{"formula": "lithium tungsten oxide Li₆WO₆", "sg": "R3̄, rhombohedral", "xc": "GGA-PBE", "lowest optical phonon at the zone centre (negative if imaginary) [cm⁻¹]": 171.4, "mean electronic relative permittivity": 3.658, "long-wavelength refractive index (mean over directions)": 1.913, "birefringence (extraordinary less ordinary index)": 0.060}
{"formula": "WMoSe6", "sg": "Amm2", "xc": "GGA-PBEsol", "lowest optical phonon at the zone centre (negative if imaginary) [cm⁻¹]": -31.92}
{"formula": "Sc4In3N7", "sg": "C2/m", "case": "-1% uniaxial strain along [010]", "xc": "GGA-PBE", "lowest optical phonon at the zone centre (negative if imaginary) [cm⁻¹]": 124.8, "mean electronic relative permittivity": 9.608, "long-wavelength refractive index (mean over directions)": 3.100}
{"formula": "magnesium nickel oxide MgNiO₂", "sg": "R3̄m, rhombohedral", "xc": "GGA-PBE", "lowest optical phonon at the zone centre (negative if imaginary) [cm⁻¹]": 220.7}
{"formula": "rutile SnO₂", "sg": "P4₂/mnm, tetragonal", "case": "biaxially strained by +0.8% in the (001) plane", "xc": "rigid-ion Morse (force field)", "lowest optical phonon at the zone centre (negative if imaginary) [cm⁻¹]": 170.2}
{"formula": "Mg3Sc3Tl2", "sg": "Amm2", "xc": "MACE-MPA-0 (machine-learned potential)", "lowest optical phonon at the zone centre (negative if imaginary) [cm⁻¹]": 54.19}
{"formula": "Pb₃S₂Se", "sg": "Immm, orthorhombic", "case": "-0.75% uniaxial strain parallel to [100]", "xc": "GGA-PBEsol", "lowest optical phonon at the zone centre (negative if imaginary) [cm⁻¹]": 30.41}
{"formula": "AlBN₂", "sg": "Pmc2₁, orthorhombic", "case": "+2% uniaxial strain parallel to [100]", "xc": "GGA-PBEsol", "lowest optical phonon at the zone centre (negative if imaginary) [cm⁻¹]": 252.2, "mean electronic relative permittivity": 4.841, "long-wavelength refractive index (mean over directions)": 2.200}
{"formula": "GaLuPAs", "sg": "Pmm2, orthorhombic", "case": "biaxially strained by -0.8% in the (010) plane", "xc": "GGA-PBEsol", "lowest optical phonon at the zone centre (negative if imaginary) [cm⁻¹]": 43.57}
{"formula": "Hf2S3Se", "sg": "P3m1", "xc": "PBE+D3(BJ)", "lowest optical phonon at the zone centre (negative if imaginary) [cm⁻¹]": 24.67}
{"formula": "Al₂AsSb", "sg": "P3m1, trigonal", "xc": "WC", "lowest optical phonon at the zone centre (negative if imaginary) [cm⁻¹]": 53.74}
{"formula": "magnesium hafnium oxide MgHfO₃", "sg": "R3c, rhombohedral", "xc": "GGA-PBE", "lowest optical phonon at the zone centre (negative if imaginary) [cm⁻¹]": 152.6, "mean electronic relative permittivity": 4.048, "long-wavelength refractive index (mean over directions)": 2.012, "birefringence (extraordinary less ordinary index)": -0.022}
{"formula": "tin germanide SnGe", "sg": "R3̄m, rhombohedral", "xc": "GFN1-xTB (tight binding)", "lowest optical phonon at the zone centre (negative if imaginary) [cm⁻¹]": 40.18}
{"formula": "Zr₃TeSe₃S₂", "sg": "R3, rhombohedral", "xc": "PET-OMAD-S (machine-learned potential)", "lowest optical phonon at the zone centre (negative if imaginary) [cm⁻¹]": 69.45}
{"formula": "GeBi2Se2Te2", "sg": "R3m", "xc": "PET-MAD-S 1.6 (machine-learned potential)", "lowest optical phonon at the zone centre (negative if imaginary) [cm⁻¹]": 31.75}
{"formula": "ScAsSe₂Te", "sg": "R3m, rhombohedral", "xc": "PBE+D3(BJ)", "lowest optical phonon at the zone centre (negative if imaginary) [cm⁻¹]": 55.55}
{"formula": "bromellite (BeO)", "case": "+2% uniaxial strain parallel to [112̄0]", "xc": "GGA-PBEsol", "lowest optical phonon at the zone centre (negative if imaginary) [cm⁻¹]": 321.9, "mean electronic relative permittivity": 3.128, "experiment": "unstrained BeO (P63mc): electronic permittivity 2.95 (square of refractive index)"}
{"formula": "MnFeNi₂ intermetallic", "sg": "Pmm2, orthorhombic", "xc": "MACE-MPA-0 (machine-learned potential)", "lowest optical phonon at the zone centre (negative if imaginary) [cm⁻¹]": 104.9}
{"formula": "barium boride BaB₆", "sg": "Pm3̄m, cubic", "case": "biaxially strained by -1.5% in the (111) plane", "xc": "GGA-PBEsol", "lowest optical phonon at the zone centre (negative if imaginary) [cm⁻¹]": 179.9}
{"formula": "beta-Si₃N₄", "xc": "PET-MAD-S 1.6 (machine-learned potential)", "lowest optical phonon at the zone centre (negative if imaginary) [cm⁻¹]": 176.8}
{"formula": "iron palladium boride Fe₃PdB₂", "sg": "Fmm2, orthorhombic", "xc": "PET-OMat-S (machine-learned potential)", "lowest optical phonon at the zone centre (negative if imaginary) [cm⁻¹]": -163.5}
{"formula": "Mn₂CoNi intermetallic", "sg": "P4/mmm, tetragonal", "xc": "GGA-PBE", "lowest optical phonon at the zone centre (negative if imaginary) [cm⁻¹]": 189.0}
{"formula": "CoPt3Ge4", "sg": "Pm", "xc": "MACE-MPA-0 (machine-learned potential)", "lowest optical phonon at the zone centre (negative if imaginary) [cm⁻¹]": 53.82}
{"formula": "GeBi₂Te₄", "case": "two-dimensional (2D) nanosheet, +1% in-plane biaxial strain", "xc": "GGA-PBEsol", "lowest optical phonon at the zone centre (negative if imaginary) [cm⁻¹]": 31.37}